Calculations on Cd2Ge2As3P [C2] with DFT (PBEsol) yield an energy of formation of -0.07 eV per atom.